With PBE, we obtain for Mg3Zn3TeS2Se3 [P31m] a crystallographic density D_x of 3.864 g cm⁻³, a mean nearest-neighbour distance of 2.463 Å, a unit-cell edge length a of 7.163 Å, a c of 6.747 Å and a ⟨d_NN⟩ (Mg site, 4-fold coordination) of 2.565 Å.

With LDA, we obtain for Ni2AlAs [Pmn2_1, #31] an average DOS within approximately ±0.2 eV of the Fermi level of 0.284 states/eV per atom.

Calculations on InScPI [P4mm, #99] with rev-vdW-DF2 yield an enthalpy of formation of -0.68 eV/atom.

Calculations on CaCuO2 [P4/mmm] with r²SCAN yield an elastic Debye temperature θ_D of 572.4 K.

With SevenNet-l3i5 (machine-learned potential), we obtain for CaTaNb2O6 [Amm2, #38] an enthalpy of formation of -2.23 eV/atom.

Calculations on Li2AuPtCd4 [R3m, #160] with PET-OMAD-S (machine-learned potential) yield an enthalpy of formation of -0.31 eV/atom.

Calculations on Ge3Si3N8 [P-6, #174] (-2% [0001] uniaxial strain) with HSE06@PBE yield a calculated band-gap energy of 4.40 eV.

In experiments on Ni (Fm-3m), the Debye temperature is 450 K (fcc). Calculations on Ni with PBEsol yield an elastic Debye temperature θ_D of 521.4 K.